Calculated properties

Within DFT (PBEsol), Ca2FeCo3Si2P2 (C2) (+2.4% biaxial strain in the (001) plane, other dimensions held) is found to have a lowest optical phonon at the zone centre (negative if imaginary) of 160.6 cm⁻¹. ZnLiPSe4 (#82) (in the LiZnPS4 lattice) was studied in r2SCAN meta-GGA, where its mean distance to the nearest neighbour equals 2.249 Å and its mean distance from the Se site to its first shell of neighbours equals 2.192 Å. Within Stillinger-Weber (force field), ordered Cd0.8Hg0.2Te (#160) is found to have a volume of 34 Å³/atom. Within DFT-LDA, half-Heusler ZrPdGe (F-43m) is found to have an elastic constant C44 of 78.03 GPa, a Poisson's ratio (Hill average) of 0.323, a longitudinal speed of sound in a polycrystal of 5.401 km/s, a transverse speed of sound in a polycrystal of 2.762 km/s and an elastic Debye temperature of 348.9 K.